Computed values

At the PBE level, SnGe3O8 (space group #12) shows an electron effective mass of 0.19 m0.